DFT results

anatase TiO2(110) surface in I41/amd, 6.7 Å slab
functional: DFT (PBE)
electron affinity: 4.36 eV
observed: TiO2 (anatase, I41/amd): electron affinity = 3.9 eV

Ge3Sn in P-3m1, (10-10) surface, 3.6 Å film, hydrogen-capped
functional: HSE06 hybrid DFT
electron affinity: 3.24 eV

WS2, 2D sheet
functional: DFT-LDA
electron affinity: 4.29 eV

NbVO5(010) surface in Cm, 7.4 Å slab
functional: r2SCAN meta-GGA
electron affinity: 5.03 eV